Simulation summary

r2SCAN shifted to the HSE06 gap gives La2CrO6 (space group C2/c) a refractive index at 589 nm (at 4° from c) of 2.25, a refractive index at 589 nm (along b) of 2.28 and a refractive index at 589 nm (nearly perpendicular to the bc plane) of 2.29. r2SCAN with spin–orbit coupling predicts that the barium calcium germanide BaCaGe (space group P4/nmm) has a valence spin splitting of 0.00 meV, a valence spin splitting coefficient α of 0.00 eV Å, a conduction spin splitting of 0.00 meV and a conduction spin splitting coefficient α of 0.00 eV Å. r2SCAN with spin–orbit coupling gives the potassium sodium magnesium chloride KNaMgCl<sub>4</sub> (space group P2<sub>1</sub>/m) a valence spin splitting of 0.00 meV, a valence spin splitting coefficient α of 0.00 eV Å, a conduction spin splitting of 0.00 meV and a conduction spin splitting coefficient α of 0.00 eV Å. r2SCAN meta-GGA gives the niobium vanadium carbide NbV<sub>3</sub>C<sub>2</sub> (space group Imma) a mean Bader charge (Nb) of 1.01 e, a mean Bader charge (V) of 1.02 e and a mean Bader charge (C) of -2.04 e. r2SCAN shifted to the HSE06 gap predicts that Pb<sub>2</sub>YSbO<sub>6</sub> (space group C2/m) has an onset of direct absorption at 1 per μm of 3.55 eV, a calculated onset above band gap of 0.19 eV, an onset of direct absorption at 10 per μm of 4.43 eV, a direct absorption at 589 nm of 0.00 per μm and an efficiency of an ideal solar cell 0.5 μm thick by direct absorption of 0.9 %. r2SCAN meta-GGA predicts that intermetallic HfTiFeCo (space group F-43m) has a site moments (Hf) of -0.26 μB, a site moments (Ti) of -0.63 μB, a site moments (Fe) of 1.42 μB and a site moments (Co) of 1.29 μB. r2SCAN+rVV10 predicts that Rb<sub>3</sub>Mg<sub>2</sub>I<sub>2</sub>Br<sub>5</sub> (space group I4/mmm) has a mean Bader basin volume (Rb) of 28.8 Å³, a mean Bader basin volume (Mg) of 6.0 Å³, a mean Bader basin volume (I) of 58.0 Å³ and a mean Bader basin volume (Br) of 37.0 Å³. r2SCAN meta-GGA predicts that Ni3Cu2Al (space group P-3m1) has a plasma frequency of 3.75 eV, a rms Fermi velocity of 3.16 ×10⁵ m/s, a resistivity times mean free path of 13.6 ×10⁻¹⁶ Ω m², a lowest plasma frequency of 3.59 eV, a highest plasma frequency of 4.05 eV and a resistivity times mean free path along best axis of 13.0 ×10⁻¹⁶ Ω m². r2SCAN+rVV10 shifted to the HSE06 gap predicts that CsNd2Ag3Te5 (space group Cmcm) (remark: 4f levels left out) has a calculated onset above band gap of 0.50 eV, an onset of direct absorption at 10 per μm of 2.40 eV, a direct absorption at 589 nm of 3.3 per μm and an efficiency of an ideal solar cell 0.5 μm thick by direct absorption of 16.6 %. r2SCAN meta-GGA gives the lanthanum tin oxide La<sub>3</sub>Sn<sub>2</sub>O (space group Pnma) a nearest neighbours (La–O) of 2.37 Å and a nearest neighbours (La–Sn) of 3.26 Å. HSE06 hybrid DFT gives the cesium lead yttrium bromide CsPbYBr<sub>6</sub> (space group P312) a calculated band gap of 4.85 eV. r2SCAN meta-GGA predicts that the copper phosphide Cu<sub>7</sub>P (space group Fm-3m) has an interband ε2 (0.5 eV) of 118, an interband ε2 (0.75 eV) of 98, an interband ε2 (1 eV) of 72, an interband ε2 (1.25 eV) of 46, an interband ε2 (1.5 eV) of 23 and an interband ε2 (2 eV) of 13. r2SCAN+rVV10 gives the lanthanum silver indium telluride La<sub>2</sub>AgInTe<sub>5</sub> (space group Cmc2<sub>1</sub>) a formation energy of -1.15 eV per atom. r2SCAN meta-GGA predicts that the zirconium manganese silicide Zr<sub>2</sub>MnSi<sub>2</sub> (space group P4/mbm) has a site moments (Zr) of -0.19 μB and a site moments (Mn) of 3.42 μB. r2SCAN with spin–orbit coupling gives Ti3Co2Ni (space group P4/mmm) an orbital moments (spins along c, Co) of 0.040 μB and an orbital moments (spins along a, Co) of 0.040 μB. r2SCAN+rVV10 predicts that monoclinic vanadium ditelluride has a mean Bader basin volume (V) of 11.5 Å³ and a mean Bader basin volume (Te) of 33.2 Å³. r2SCAN meta-GGA predicts that intermetallic CaRh<sub>2</sub>Ga<sub>3</sub> (space group Cmcm) has an interband ε2 (3 eV) of 7.4 and an interband ε2 (5 eV) of 6.8. r2SCAN+rVV10 predicts that CrSbTe<sub>4</sub> (space group C2/m) has a field gradient Vzz (Cr) of 1.57 ×10²¹ V/m², a field gradient's asymmetry (Cr) of 0.08, a quadrupole coupling size (Cr) of 5.70 MHz, a highest NQR line (Cr) of 2.85 MHz, a field gradient Vzz (Sb) of 4.52 ×10²¹ V/m² and a field gradient's asymmetry (Sb) of 0.03. r2SCAN+rVV10 gives the rubidium lanthanum cerium sulfide Rb<sub>3</sub>LaCe<sub>2</sub>S<sub>6</sub> (space group C2/m) a mean electron effective mass of 2.20 electron masses. r2SCAN meta-GGA gives ordered Ag<sub>2</sub>Te<sub>0.75</sub>Se<sub>0.25</sub> (space group P1) an electrons per atom (filled shells, Se 4p) of 4.8 and a band centre from the valence band top (filled shells, Se 4p) of -3.29 eV. HSE06 hybrid DFT gives the calcium cadmium zinc oxide CaCd<sub>2</sub>ZnO<sub>4</sub> (space group P2/m) a calculated least direct gap of 2.21 eV and a calculated band gap with spin-orbit coupling of 2.07 eV. r2SCAN meta-GGA predicts that NiCN<sub>2</sub> (nickel carbodiimide) (space group P6<sub>3</sub>/mmc) has a mean electron effective mass of 1.50 electron masses. r2SCAN meta-GGA gives BaPdAuGaSn (space group P4/nmm) a states at the Fermi level per eV per atom of its element (Sn 5p) of 0.70. r2SCAN meta-GGA predicts that Sc4AgAl3 (space group I4/mmm) has a formation energy of -0.42 eV per atom. r2SCAN meta-GGA gives Cu<sub>6</sub>CoGeS<sub>8</sub> (space group F-43m) a nearest neighbours (Co–S) of 2.19 Å, a nearest neighbours (Cu–S) of 2.24 Å and a nearest neighbours (Ge–S) of 2.25 Å. r2SCAN+U gives KPuO4 (space group C2/c) an energy above hull of 54 meV/atom and a density of 6.02 g/cm³. r2SCAN meta-GGA gives LiYbAs (space group Pnma) a reflectance (450 nm) of 34 %, a reflectance (550 nm) of 27 %, a reflectance (633 nm) of 26 % and a reflectance (650 nm) of 26 %. r2SCAN meta-GGA gives K<sub>4</sub>CdV<sub>5</sub>O<sub>15</sub>Cl (space group P4) a field gradient Vzz (Cl) of 9.45 ×10²¹ V/m², a field gradient's asymmetry (Cl) of 0.00, a quadrupole coupling size (Cl) of 18.7 MHz and a highest NQR line (Cl) of 9.33 MHz. r2SCAN+rVV10 predicts that the niobium palladium telluride NbPd<sub>2</sub>Te<sub>3</sub> (space group P2<sub>1</sub>/m) has a bulk modulus of 38 GPa. r2SCAN+U gives the nickel ruthenium fluoride NiRuF<sub>5</sub> (space group C2/c) a density of 4.41 g/cm³. r2SCAN meta-GGA predicts that Gd<sub>2</sub>CF<sub>2</sub> (space group P-3m1) has an electrons per atom (filled shells, F 2p) of 5.5 and a band centre from the valence band top (filled shells, F 2p) of -6.53 eV. r2SCAN+rVV10 gives La4BiTe2S (space group P2/m) a band centre from the Fermi level (filled shells, Bi 6p) of -2.40 eV, an electrons per atom (filled shells, Te 5s) of 1.6, a band centre from the Fermi level (filled shells, Te 5s) of -12.00 eV, an electrons per atom (filled shells, Te 5p) of 4.4, a band centre from the Fermi level (filled shells, Te 5p) of -3.75 eV and an electrons per atom (filled shells, S 3p) of 4.5.